Calculated properties

DD-PBE0 on HSE06 geometries gives vanadium on the Mg site in MgO (charge +1, spin 1, about D4h symmetry, nucleus: Mg with 6 O at 2.08 to 2.13 Å, 3.0 Å from the atom with the most spin, mean of 8 alike) a quadrupole coupling eQVzz/h of ²⁵Mg of 0.87 MHz and a net spin on the atom (in its Voronoi cell) of 0.001 electrons.